Relaxed structures from a DFT study of these cases:
- F on N's site with added H near the interface of SiO2 on the polar faces of GaN
- F on N's site near the interface of SiO2 on the polar faces of GaN

They can include metastable forms and reference structures, such as a clean host or a free molecule. Learned potentials proposed many of the starting structures, and made any amorphous part.

A periodic cell (FGa79H7N74O73Si33, charge +2, net moment 1 μB), relaxed in HSE06:
267
Lattice="11.4786 0 0 -0.4415 11.4701 0 0.483 -0.349 25.1699" pbc="T T T"
N 2.324 8.839 0.431
N 8.478 7.19 0.506
N 4.61 11.101 0.589
N 9.404 4.176 0.701
N 6.266 4.874 0.749
N 3.242 5.73 0.705
N 0.143 6.474 0.703
N 5.428 8.004 0.674
N 1.908 0.452 0.839
N 1.032 3.458 0.831
N 10.73 9.554 0.814
N 7.742 10.344 0.847
N 10.338 1.174 0.889
N 7.212 1.915 0.887
N 4.126 2.713 0.958
Ga 8.033 5.422 1.237
Ga 1.901 7.057 1.241
Ga 10.279 7.727 1.218
Ga 4.09 9.339 1.193
Ga 6.772 0.098 1.349
Ga 3.736 0.869 1.315
Ga 11.152 4.734 1.327
Ga 5.013 6.2 1.345
Ga 7.213 8.54 1.29
Ga 1.05 10.081 1.289
Ga 8.999 2.412 1.39
Ga 2.781 3.993 1.407
Ga 0.584 1.695 1.472
Ga 5.895 3.174 1.5
Ga 9.478 10.879 1.47
N 1.916 7.037 3.242
N 10.278 7.769 3.223
N 4.108 9.304 3.212
N 6.765 0.1 3.32
N 3.692 0.872 3.307
N 2.782 3.976 3.349
N 11.179 4.717 3.297
N 8.079 5.483 3.268
N 4.998 6.249 3.303
N 7.199 8.528 3.259
N 1.04 10.059 3.265
N 0.603 1.67 3.404
N 8.977 2.414 3.354
N 5.882 3.172 3.431
N 9.437 10.831 3.405
Ga 1.927 0.363 3.932
Ga 7.221 1.87 3.945
Ga 4.077 2.659 3.943
Ga 9.42 4.205 3.882
Ga 6.311 4.982 3.919
Ga 3.228 5.764 3.928
Ga 0.141 6.515 3.873
Ga 8.533 7.278 3.865
Ga 5.427 8.041 3.898
Ga 2.363 8.807 3.906
Ga 10.765 9.532 3.917
Ga 7.653 10.304 3.934
Ga 4.558 11.068 3.926
Ga 10.314 1.152 3.99
Ga 1.023 3.463 3.968
N 1.906 0.368 5.899
N 7.213 1.873 5.888
N 4.064 2.672 5.902
N 1.02 3.452 5.912
N 9.421 4.204 5.864
N 6.318 4.968 5.934
N 3.253 5.755 5.896
N 0.141 6.512 5.87
N 8.529 7.287 5.862
N 5.44 8.028 5.897
N 2.363 8.816 5.882
N 10.764 9.544 5.885
N 7.654 10.302 5.908
N 4.559 11.079 5.906
N 10.307 1.148 5.953
Ga 8.106 5.491 6.251
Ga 5.856 3.127 6.391
Ga 6.771 0.101 6.53
Ga 3.656 0.876 6.523
Ga 0.615 1.662 6.537
Ga 8.959 2.423 6.486
Ga 2.769 3.986 6.531
Ga 11.185 4.722 6.499
Ga 1.923 7.032 6.489
Ga 10.297 7.787 6.51
Ga 7.198 8.537 6.532
Ga 4.12 9.304 6.542
Ga 1.03 10.073 6.548
Ga 9.433 10.804 6.512
Ga 5.001 6.257 6.566
F 8.449 5.582 8.29
N 8.924 2.454 8.433
N 5.837 3.042 8.36
H 6.243 3.975 8.442
N 1.918 7.055 8.429
N 6.776 0.116 8.501
N 3.647 0.913 8.486
N 0.62 1.671 8.507
N 2.74 4.022 8.489
N 11.183 4.708 8.46
N 10.275 7.813 8.485
N 7.197 8.54 8.522
N 4.119 9.34 8.529
N 1.028 10.1 8.536
N 9.444 10.8 8.476
N 4.942 6.321 8.563
Ga 10.296 1.148 8.991
Ga 0.161 6.526 9.004
Ga 7.199 1.891 9.131
Ga 4.031 2.723 9.058
Ga 2.334 8.806 9.135
Ga 4.544 11.149 9.108
Ga 1.918 0.398 9.217
Ga 1.016 3.446 9.185
Ga 9.541 4.082 9.169
Ga 3.167 5.786 9.201
Ga 5.433 8.107 9.208
Ga 10.78 9.567 9.207
Ga 7.686 10.356 9.151
Ga 8.577 7.478 9.276
Ga 6.153 5.441 9.724
N 10.225 1.2 10.866
N 4.003 2.777 10.938
N 0.213 6.532 10.868
N 7.115 1.979 11.068
N 9.341 4.233 11.05
N 3.222 5.784 11.13
N 2.371 8.818 11.082
N 7.742 10.373 11.095
N 4.532 11.171 11.088
N 0.891 3.439 11.21
N 8.51 7.275 11.192
N 5.469 8.06 11.244
N 10.789 9.498 11.249
N 1.927 0.423 11.272
Ga 4.115 9.373 11.488
Ga 11.116 4.864 11.63
N 6.144 4.99 11.563
Ga 6.795 0.166 11.689
Ga 3.74 1.059 11.734
Ga 0.424 1.577 11.712
Ga 8.914 2.415 11.663
Ga 10.37 7.612 11.719
Ga 9.537 10.924 11.677
Ga 5.701 3.097 11.808
Ga 2.716 4.003 11.802
Ga 1.878 7.03 11.789
Ga 8.034 5.461 11.855
Ga 7.248 8.649 11.905
Ga 1.098 10.055 11.931
Ga 4.812 6.342 12.151
O 10.623 6.075 13.064
O 10.962 0.375 13.156
O 4.865 2.047 13.219
H 2.753 3.929 13.329
H 1.67 6.977 13.304
O 6.639 -0.184 13.414
O 8.95 2.024 13.417
O 8.238 5.271 13.611
O 7.425 8.95 13.679
O 1.488 9.781 13.66
O 4.723 6.548 13.924
Si 9.827 0.957 14.248
Si 9.647 5.589 14.303
Si 7.077 10.369 14.4
O 8.502 11.142 14.694
Si 4.952 2.426 14.839
O 6.041 3.644 14.892
O 10.229 4.267 14.977
Si 2.333 9.538 15.003
O 3.574 10.594 14.959
O 2.967 8.059 15.103
O 3.501 2.9 15.343
Si 3.829 6.711 15.268
O 9.618 6.835 15.318
O 2.792 5.453 15.363
O 10.574 1.689 15.464
O 5.434 1.184 15.725
O 6.115 10.25 15.701
O 1 3.447 15.762
Si 10.906 3.194 15.98
Si 2.498 3.993 15.996
O 7.337 5.865 16.031
Si 4.742 11.069 15.987
Si 6.755 4.337 16.187
O 1.454 9.775 16.313
Si 8.493 6.946 16.472
O 7.895 3.331 16.714
O 4.706 6.801 16.654
O 8.161 8.517 16.692
O 10.438 9.896 16.869
O 5.6 4.457 17.314
O 10.329 3.336 17.494
Si 0.432 9.656 17.532
Si 8.977 9.656 17.527
O 4.235 10.821 17.493
O 2.672 4.089 17.569
O 8.041 10.959 17.708
Si 5.24 5.921 17.934
O 9.086 6.448 17.886
Si 8.796 3.2 18.067
O 0.532 8.201 18.263
O 0.808 10.832 18.588
O 6.586 6.413 18.729
O 8.543 1.811 18.823
Si 4.841 -0.154 19.03
Si 7.964 0.319 19.016
Si 2.722 4.854 18.975
O 4.062 5.77 19.018
O 9.369 9.222 19.04
O 8.341 4.348 19.122
Si 8.119 5.953 19.092
O 6.376 0.308 19.178
O 1.437 5.817 19.167
O 3.931 1.168 19.28
Si 0.978 7.32 19.555
O 2.812 3.649 20.022
O 3.99 10.066 19.999
Si 1.143 -0.14 20.129
O 2.262 8.04 20.214
Si 3.088 2.094 20.322
O 1.62 1.384 20.375
Si 9.394 10.117 20.398
O 8.108 11.085 20.358
O 8.594 6.61 20.475
O 11.218 7.175 20.614
O 10.651 11.112 20.582
Si 2.85 9.366 20.924
O 1.642 10.426 21.073
Si 9.766 7.372 21.288
O 9.431 8.944 21.495
O 3.976 2.191 21.669
O 5.381 0.046 22.321
O 3.255 8.914 22.442
Si 4.852 1.474 22.796
O 9.686 6.751 22.814
O 5.747 8.942 23.392
O 4.956 4.484 23.494
O 11.088 4.574 23.544
O 1.15 7.629 23.51
O 6.055 2.239 23.581
O 9.794 2.214 23.633
O 2.356 5.02 23.556
O 6.99 6.54 23.647
O 1.143 1.166 23.731
O 8.394 4.42 23.653
Ga 5.625 10.681 23.744
O 7.808 -0.268 23.822
O 4.287 6.909 23.799
Si 2.319 8.681 23.759
O 9.929 10.623 23.835
O 3.725 1.012 23.945
Ga 6.63 3.999 23.942
Ga 0.794 5.881 23.898
Si 8.546 7.021 23.925
O 8.318 8.607 23.858
O 1.674 10.177 23.881
Si 9.819 3.756 24.039
Ga 10.877 0.867 24.07
Si 3.801 5.377 24.071
Si 5.756 7.543 24.066
Si 2.338 0.259 24.245
Si 8.464 10.143 24.243
H 7.656 1.535 25.032
H 1.526 3.051 24.979
H 11.157 9.333 24.969
H 4.698 2.385 25.113

A periodic cell (FGa79H7N74O73Si33, charge +1), relaxed in HSE06:
267
Lattice="11.4786 0 0 -0.4415 11.4701 0 0.483 -0.349 25.1699" pbc="T T T"
N 2.318 8.85 0.44
N 8.472 7.205 0.505
N 4.606 11.115 0.608
N 9.399 4.183 0.701
N 6.26 4.884 0.748
N 3.236 5.735 0.712
N 0.138 6.484 0.703
N 5.42 8.015 0.683
N 1.034 3.463 0.837
N 10.726 9.567 0.818
N 7.733 10.36 0.849
N 1.907 0.46 0.851
N 10.333 1.182 0.896
N 7.204 1.923 0.886
N 4.124 2.72 0.964
Ga 8.027 5.433 1.244
Ga 10.275 7.738 1.225
Ga 4.084 9.351 1.211
Ga 11.152 4.74 1.326
Ga 1.896 7.065 1.254
Ga 7.205 8.555 1.301
Ga 1.044 10.09 1.309
Ga 6.768 0.114 1.38
Ga 3.733 0.883 1.35
Ga 8.988 2.417 1.4
Ga 2.782 3.996 1.427
Ga 5.007 6.208 1.355
Ga 0.579 1.702 1.486
Ga 5.891 3.183 1.509
Ga 9.47 10.887 1.484
N 1.909 7.048 3.245
N 10.274 7.778 3.22
N 4.101 9.319 3.22
N 6.76 0.123 3.346
N 3.692 0.893 3.336
N 11.187 4.722 3.285
N 8.077 5.493 3.26
N 4.991 6.262 3.303
N 7.191 8.545 3.26
N 1.034 10.07 3.278
N 0.597 1.674 3.411
N 8.961 2.41 3.356
N 5.88 3.189 3.428
N 2.789 3.977 3.365
N 9.43 10.835 3.412
Ga 9.426 4.202 3.865
Ga 6.305 4.994 3.931
Ga 3.222 5.772 3.938
Ga 0.132 6.521 3.882
Ga 8.526 7.292 3.868
Ga 5.42 8.053 3.91
Ga 2.359 8.816 3.922
Ga 10.758 9.537 3.936
Ga 1.925 0.375 3.955
Ga 10.305 1.158 4.003
Ga 7.201 1.901 3.995
Ga 4.1 2.679 3.999
Ga 1.025 3.467 3.977
Ga 7.644 10.32 3.957
Ga 4.553 11.079 3.954
N 9.441 4.187 5.811
N 8.517 7.303 5.848
N 1.911 0.376 5.914
N 7.183 1.925 5.943
N 1.028 3.45 5.913
N 6.319 5.012 5.914
N 3.237 5.763 5.891
N 0.125 6.517 5.87
N 5.43 8.048 5.894
N 2.357 8.824 5.89
N 10.755 9.542 5.9
N 7.639 10.323 5.922
N 4.555 11.089 5.924
N 10.304 1.145 5.957
N 4.109 2.699 5.96
Ga 8.125 5.486 6.208
Ga 3.665 0.895 6.548
Ga 0.611 1.664 6.55
Ga 8.959 2.431 6.496
Ga 2.772 3.991 6.549
Ga 11.185 4.717 6.497
Ga 1.906 7.037 6.494
Ga 10.271 7.783 6.536
Ga 9.423 10.806 6.53
Ga 6.761 0.134 6.559
Ga 5.882 3.233 6.567
Ga 4.984 6.278 6.571
Ga 7.186 8.548 6.551
Ga 4.115 9.312 6.567
Ga 1.023 10.077 6.564
F 8.62 5.387 8.07
N 8.933 2.428 8.434
N 1.885 7.056 8.425
N 6.759 0.169 8.522
N 3.652 0.91 8.503
N 0.615 1.657 8.513
N 5.881 3.301 8.532
N 2.746 4.006 8.495
N 11.221 4.688 8.454
N 4.913 6.293 8.534
N 10.205 7.776 8.509
N 7.169 8.577 8.526
N 4.119 9.323 8.546
N 1.005 10.087 8.544
N 9.429 10.789 8.488
Ga 10.286 1.133 9
Ga 0.132 6.517 9.006
Ga 7.165 1.975 9.145
Ga 4.068 2.726 9.073
Ga 9.575 4.053 9.141
Ga 2.324 8.799 9.136
Ga 4.544 11.137 9.123
Ga 1.913 0.388 9.222
Ga 1.033 3.431 9.188
Ga 3.152 5.787 9.178
Ga 5.435 8.029 9.214
Ga 10.747 9.535 9.213
Ga 7.658 10.372 9.162
Ga 8.471 7.426 9.324
Ga 6.05 5.021 9.427
H 7.34 6.047 9.461
N 10.216 1.196 10.875
N 0.199 6.529 10.869
N 3.978 2.756 10.955
N 9.323 4.237 11.012
N 7.108 1.971 11.089
N 3.2 5.773 11.105
N 2.361 8.806 11.082
N 7.728 10.375 11.11
N 4.525 11.154 11.105
N 0.877 3.43 11.207
N 5.47 8.049 11.238
N 1.916 0.41 11.272
N 8.515 7.306 11.264
N 10.783 9.495 11.253
N 6.136 4.934 11.396
Ga 4.113 9.346 11.471
Ga 11.094 4.855 11.612
Ga 6.787 0.167 11.696
Ga 3.727 1.043 11.736
Ga 0.418 1.57 11.707
Ga 8.903 2.425 11.658
Ga 10.359 7.608 11.724
Ga 9.527 10.918 11.675
Ga 5.688 3.094 11.808
Ga 2.703 4 11.794
Ga 7.972 5.466 11.78
Ga 1.874 7.013 11.783
Ga 7.238 8.648 11.926
Ga 1.09 10.044 11.921
Ga 4.856 6.287 12.034
O 10.625 6.026 13.066
O 10.961 0.364 13.162
O 4.842 2.039 13.23
H 2.72 3.943 13.323
H 1.647 6.97 13.296
O 6.646 -0.119 13.439
O 8.976 2.045 13.419
O 8.2 5.246 13.548
O 7.375 8.98 13.701
O 1.479 9.789 13.659
O 4.745 6.444 13.838
Si 9.833 0.963 14.245
Si 9.596 5.566 14.26
Si 7.064 10.407 14.41
O 8.5 11.159 14.713
Si 4.924 2.429 14.836
O 6.028 3.634 14.889
O 10.143 4.263 15.004
O 3.072 8.074 14.986
Si 2.357 9.519 14.97
O 3.554 10.625 14.968
Si 3.875 6.69 15.178
O 3.475 2.918 15.337
O 2.785 5.481 15.341
O 9.577 6.837 15.257
O 10.586 1.691 15.466
O 0.966 3.503 15.729
O 6.107 10.287 15.719
O 5.394 1.206 15.76
Si 10.882 3.207 15.97
Si 2.473 4.024 15.964
O 7.337 5.844 16.016
Si 4.723 11.087 15.996
Si 6.751 4.319 16.176
O 1.488 9.656 16.306
Si 8.487 6.941 16.438
O 4.74 6.789 16.581
O 7.883 3.309 16.716
O 8.165 8.514 16.679
O 10.465 9.869 16.863
O 5.6 4.449 17.31
O 10.323 3.331 17.497
O 2.637 4.109 17.542
Si 0.459 9.613 17.52
Si 8.996 9.644 17.51
O 4.22 10.805 17.5
O 8.082 10.963 17.697
Si 5.247 5.931 17.884
O 9.09 6.443 17.852
Si 8.79 3.198 18.063
O 0.528 8.175 18.285
O 0.853 10.806 18.557
O 6.588 6.426 18.693
O 8.537 1.813 18.831
Si 2.733 4.86 18.949
Si 4.857 -0.177 19.032
Si 7.984 0.31 19.005
O 4.056 5.801 18.961
O 9.371 9.204 19.027
O 8.334 4.355 19.108
Si 8.119 5.962 19.062
O 6.397 0.269 19.162
O 1.443 5.802 19.199
O 3.967 1.156 19.287
Si 0.981 7.304 19.579
O 2.866 3.648 19.986
O 4.007 10.047 20.008
Si 1.169 -0.144 20.091
O 2.26 8.037 20.233
O 1.635 1.387 20.323
Si 3.109 2.091 20.304
O 8.131 11.081 20.348
O 8.594 6.623 20.446
Si 9.413 10.109 20.377
O 10.674 11.103 20.531
O 11.219 7.154 20.632
Si 2.857 9.364 20.934
O 1.661 10.441 21.06
Si 9.759 7.369 21.283
O 9.451 8.947 21.484
O 3.963 2.188 21.671
O 5.369 0.046 22.336
O 3.251 8.92 22.454
Si 4.843 1.478 22.801
O 9.659 6.753 22.807
O 5.736 8.956 23.409
O 4.949 4.494 23.495
O 11.076 4.594 23.544
O 1.145 7.642 23.514
O 6.049 2.247 23.574
O 9.803 2.227 23.625
O 8.384 4.418 23.648
O 2.351 5.032 23.556
O 1.142 1.174 23.74
O 6.981 6.558 23.653
O 7.801 -0.253 23.817
O 4.28 6.918 23.808
O 8.318 8.627 23.849
Si 2.314 8.691 23.773
O 9.921 10.64 23.833
Ga 5.616 10.696 23.77
Ga 0.79 5.893 23.907
Si 8.536 7.041 23.93
O 1.674 10.19 23.883
O 3.719 1.028 23.953
Si 9.812 3.766 24.042
Ga 6.621 4.005 23.952
Ga 10.876 0.88 24.084
Si 3.796 5.384 24.081
Si 5.746 7.556 24.081
Si 8.456 10.162 24.248
Si 2.337 0.269 24.26
H 7.646 1.534 25.032
H 1.537 3.05 24.986
H 11.155 9.348 24.974
H 4.685 2.383 25.119

A periodic cell (FGa79H7N74O73Si33, net moment 1 μB), relaxed in HSE06:
267
Lattice="11.4786 0 0 -0.4415 11.4701 0 0.483 -0.349 25.1699" pbc="T T T"
N 2.316 8.849 0.432
N 8.47 7.205 0.499
N 4.605 11.114 0.601
N 9.397 4.181 0.691
N 6.26 4.881 0.738
N 3.235 5.732 0.703
N 0.136 6.482 0.695
N 5.42 8.014 0.675
N 1.905 0.459 0.843
N 1.033 3.461 0.829
N 10.724 9.565 0.81
N 7.732 10.359 0.84
N 10.332 1.181 0.888
N 7.203 1.922 0.877
N 4.123 2.718 0.955
Ga 8.027 5.432 1.244
Ga 10.274 7.737 1.226
Ga 4.083 9.349 1.21
Ga 3.731 0.882 1.348
Ga 11.152 4.738 1.324
Ga 1.894 7.062 1.252
Ga 7.204 8.554 1.301
Ga 1.041 10.089 1.308
Ga 6.767 0.114 1.379
Ga 8.987 2.416 1.398
Ga 2.782 3.994 1.425
Ga 5.006 6.206 1.352
Ga 0.578 1.701 1.485
Ga 5.89 3.181 1.506
Ga 9.469 10.885 1.482
N 1.908 7.044 3.236
N 10.273 7.775 3.214
N 4.1 9.316 3.208
N 6.76 0.121 3.337
N 3.69 0.891 3.326
N 8.961 2.407 3.347
N 11.186 4.72 3.278
N 8.076 5.49 3.251
N 4.99 6.259 3.293
N 7.191 8.543 3.252
N 1.032 10.068 3.269
N 0.596 1.672 3.404
N 5.88 3.186 3.42
N 2.789 3.975 3.357
N 9.43 10.833 3.405
Ga 9.426 4.199 3.864
Ga 6.303 4.992 3.933
Ga 3.222 5.77 3.94
Ga 0.131 6.519 3.886
Ga 8.524 7.29 3.87
Ga 5.42 8.05 3.91
Ga 2.358 8.813 3.92
Ga 10.758 9.534 3.939
Ga 1.925 0.372 3.957
Ga 10.305 1.155 4.004
Ga 7.2 1.899 3.997
Ga 4.1 2.675 4.001
Ga 1.025 3.465 3.978
Ga 7.643 10.317 3.959
Ga 4.552 11.077 3.952
N 9.442 4.182 5.802
N 8.516 7.298 5.842
N 1.911 0.372 5.907
N 7.183 1.923 5.937
N 1.028 3.446 5.908
N 6.319 5.009 5.907
N 3.237 5.76 5.884
N 0.124 6.513 5.865
N 5.431 8.043 5.878
N 2.356 8.82 5.874
N 10.755 9.538 5.894
N 7.639 10.319 5.914
N 4.555 11.086 5.908
N 10.304 1.142 5.95
N 4.108 2.695 5.953
Ga 8.125 5.481 6.209
Ga 8.959 2.427 6.499
Ga 11.185 4.714 6.502
Ga 1.909 7.037 6.5
Ga 10.269 7.779 6.542
Ga 9.422 10.801 6.534
Ga 6.756 0.129 6.564
Ga 3.667 0.887 6.555
Ga 0.612 1.659 6.553
Ga 5.88 3.23 6.572
Ga 2.773 3.989 6.552
Ga 4.984 6.28 6.58
Ga 7.181 8.545 6.56
Ga 4.115 9.309 6.566
Ga 1.026 10.07 6.569
F 8.617 5.363 8.057
N 8.934 2.423 8.431
N 1.888 7.056 8.421
N 6.756 0.165 8.511
N 3.653 0.902 8.498
N 0.613 1.653 8.509
N 5.88 3.301 8.528
N 2.747 4 8.491
N 11.222 4.685 8.451
N 4.914 6.297 8.53
N 10.2 7.77 8.506
N 7.162 8.577 8.52
N 4.119 9.318 8.511
N 1.009 10.08 8.534
N 9.432 10.785 8.482
Ga 10.286 1.126 9.003
Ga 0.137 6.519 9.01
Ga 7.161 1.967 9.146
Ga 4.068 2.716 9.075
Ga 9.576 4.047 9.147
Ga 1.915 0.378 9.221
Ga 1.035 3.427 9.191
Ga 3.155 5.787 9.179
Ga 2.352 8.803 9.168
Ga 10.754 9.53 9.215
Ga 7.654 10.369 9.159
Ga 4.539 11.103 9.154
Ga 8.459 7.432 9.333
Ga 5.411 8.049 9.257
Ga 6.046 5.027 9.431
H 7.353 6.04 9.449
N 10.215 1.19 10.876
N 0.199 6.521 10.87
N 3.974 2.752 10.954
N 9.327 4.234 11.015
N 7.116 1.973 11.082
N 3.204 5.764 11.102
N 2.372 8.8 11.072
N 7.726 10.373 11.101
N 4.533 11.147 11.086
N 0.878 3.422 11.204
N 5.481 8.032 11.215
N 10.784 9.495 11.245
N 1.913 0.401 11.263
N 8.523 7.305 11.27
N 6.139 4.928 11.395
Ga 11.099 4.851 11.613
Ga 6.764 0.157 11.674
Ga 3.741 1.014 11.698
Ga 0.421 1.558 11.702
Ga 8.902 2.419 11.661
Ga 10.365 7.613 11.712
Ga 9.522 10.908 11.672
Ga 5.689 3.089 11.801
Ga 2.706 3.999 11.794
Ga 7.973 5.467 11.778
Ga 1.89 7.033 11.771
Ga 7.211 8.644 11.911
Ga 4.109 9.344 11.88
Ga 1.118 10.017 11.909
Ga 4.866 6.315 12.019
O 10.638 6.01 13.076
O 10.955 0.359 13.165
O 4.851 2.062 13.233
H 2.697 3.94 13.323
H 1.654 6.942 13.283
O 6.714 -0.019 13.44
O 9.008 2.076 13.43
O 8.204 5.248 13.55
O 7.389 9.026 13.681
O 1.411 9.775 13.68
O 4.739 6.423 13.839
Si 9.841 0.971 14.249
Si 9.6 5.567 14.259
Si 7.07 10.446 14.394
Si 4.929 2.438 14.832
O 8.508 11.18 14.753
O 6.036 3.641 14.903
O 10.132 4.279 15.042
O 3.071 8.082 15.018
Si 2.342 9.52 14.956
O 3.507 10.66 14.996
Si 3.876 6.698 15.173
O 3.481 2.932 15.343
O 9.573 6.847 15.253
O 2.78 5.496 15.362
O 10.6 1.697 15.474
O 0.967 3.516 15.742
O 6.089 10.3 15.687
O 5.386 1.219 15.769
Si 10.885 3.211 15.98
Si 2.477 4.033 15.966
O 7.341 5.845 16.03
Si 4.71 11.097 15.986
Si 6.756 4.319 16.187
O 1.479 9.646 16.308
Si 8.489 6.945 16.436
O 4.749 6.788 16.58
O 7.888 3.309 16.731
O 8.157 8.516 16.686
O 10.454 9.879 16.873
O 5.612 4.449 17.328
O 10.332 3.324 17.514
O 2.642 4.104 17.548
Si 0.453 9.615 17.515
Si 8.984 9.65 17.511
O 4.242 10.805 17.505
O 8.065 10.966 17.71
Si 5.252 5.936 17.883
O 9.094 6.45 17.853
Si 8.798 3.2 18.074
O 0.513 8.18 18.293
O 0.853 10.807 18.556
O 6.591 6.432 18.701
O 8.54 1.818 18.85
Si 2.739 4.864 18.947
Si 4.859 -0.171 19.031
Si 7.98 0.317 19.018
O 4.06 5.807 18.963
O 9.357 9.207 19.03
O 8.344 4.362 19.117
Si 8.123 5.968 19.061
O 6.394 0.286 19.189
O 1.448 5.807 19.198
O 3.961 1.16 19.28
Si 0.98 7.308 19.577
O 2.868 3.656 19.992
O 4.005 10.055 20.01
Si 1.167 -0.14 20.086
O 2.258 8.045 20.231
O 1.631 1.393 20.318
Si 3.107 2.096 20.299
O 8.596 6.63 20.447
Si 9.412 10.112 20.378
O 8.13 11.084 20.36
O 10.672 11.108 20.527
O 11.224 7.148 20.637
Si 2.855 9.371 20.933
O 1.659 10.449 21.06
Si 9.764 7.37 21.284
O 9.463 8.95 21.485
O 3.964 2.183 21.665
O 5.369 0.041 22.334
O 3.249 8.923 22.452
Si 4.842 1.474 22.796
O 9.66 6.754 22.807
O 5.737 8.954 23.4
O 4.948 4.491 23.487
O 11.074 4.594 23.533
O 2.351 5.033 23.546
O 1.145 7.64 23.505
O 6.048 2.245 23.565
O 9.807 2.226 23.612
O 8.381 4.409 23.634
O 6.983 6.558 23.647
O 1.141 1.172 23.729
O 7.799 -0.255 23.807
O 4.282 6.915 23.798
O 8.318 8.629 23.84
Si 2.312 8.691 23.772
O 9.919 10.641 23.823
Ga 5.614 10.693 23.771
O 3.716 1.025 23.945
Ga 6.619 4.003 23.95
Ga 0.789 5.891 23.904
Si 8.536 7.044 23.929
O 1.668 10.189 23.876
Si 9.811 3.764 24.034
Ga 10.876 0.879 24.082
Si 3.795 5.382 24.076
Si 5.747 7.555 24.076
Si 8.455 10.163 24.242
Si 2.334 0.267 24.255
H 7.645 1.532 25.024
H 1.535 3.047 24.979
H 11.154 9.345 24.966
H 4.684 2.382 25.111
